DFT results

r2SCAN predicts that Y₃Rh₂Au₃ [P6̄2m] has a nearest neighbours (Rh–Au) of 2.84 Å and a nearest neighbours (Y–Rh) of 2.86 Å.